Computed values

According to DFT-r2SCAN, vacancy-compensated HfO₂:La (space group Pca21, 6.25 at.% La on a cation basis, 1.56% of O sites empty, dopants filling neighboring cation planes ⊥ c in turn) (variable-cell relaxation to zero stress, Hf₃₀La₂O₆₃ supercell) has a ⟨ε^S⟩, static relative permittivity of 22.8, a static k value along the long a-axis at fixed strain of 20.2, a low-frequency dielectric constant along [010], clamped cell of 24.1 and an ε_cc(0) at fixed strain, c being the polar axis of 24.0.
According to DFT-r2SCAN, the aluminum–carbon complex (Al_Zr–C_O) in monoclinic zirconium(IV) oxide in P2₁/c (charge +2, at a 3-fold site of O, C1 symmetry, local vibrational mode: the highest of 2, mainly a stretch of O-C) (remark: its lab check passed, but had no case like this) has a harmonic vibrational wavenumber of 1193 cm⁻¹, a harmonic vibrational wavenumber after ¹²C → ¹³C isotopic substitution of the defect's C of 1164 cm⁻¹ and a ¹⁸O-labelled mode wavenumber in the harmonic approximation (label replacing one ¹⁶O at 1.34 Å from the C of the defect) of 1172 cm⁻¹.